DFT results

crystal & symmetry & case & functional & remark & result & expt. \\
\hline
AlB2-type HfB2 & P6/mmm & (11-22) surface & r2SCAN+rVV10 & - & work function Φ 4.01 eV & HfB2 (P6/mmm): work function = 3.54 eV (extrapolated to 0 K from linear high-temperature dependence) \\
GaSrSiH & P3m1, #156 & (01-11)-oriented surface & r2SCAN+rVV10 & may be polar & surface formation energy 1.19 J m⁻² & - \\
β-vanadia & - & - & r2SCAN+rVV10 & - & net magnetization 0.00 μB per atom & - \\
YSiI & P-3m1, #164 & - & r2SCAN+rVV10 & - & crystal density 4.92 g cm⁻³; energy relative to competing phases -13 meV per atom; cohesive energy E_c 4.71 eV atom⁻¹; electronic density of states at the Fermi level N(E_F) 0.26 per eV per atom & - \\
BiGa₂₇As₂₆ & F-43m, #216 & - & PBEsol & - & enthalpy of formation -0.29 eV atom⁻¹ & - \\
LaGeBr & P-3m1, #164 & - & r2SCAN+rVV10 & - & volume per atom 29.2 Å3/atom & - \\
Sr2AuO2Br & R-3m & (10-17) surface & r2SCAN+rVV10 & - & surface formation energy 0.67 J m⁻² & - \\
AuSc₂ & Pnma, #62 & (001)-oriented surface & LDA & - & surface formation energy 1.61 J m⁻² & - \\
zinc-blende indium(III) phosphide & - & Sᵢ defect & the study of a defect (r2SCAN, against HSE06's band edges) & - & defect formation energy for a midgap Fermi level, minimized over the allowed atomic chemical potentials 2.04 eV & - \\
GaLuCl & P-3m1, #164 & - & r2SCAN+rVV10 & - & crystal density 6.83 g cm⁻³; energy relative to competing phases 55 meV per atom; cohesive energy E_c 4.47 eV atom⁻¹; electronic density of states at the Fermi level N(E_F) 0.08 per eV per atom & - \\
PbCu₂₆ & Fm-3m, #225 & - & r2SCAN & - & net magnetization 0.00 μB per atom & - \\
diamond cubic silicon & Fd-3m, #227 & - & r2SCAN & - & bulk modulus 97 GPa & bulk modulus = 97.83 GPa (single crystal, from elastic constants) \\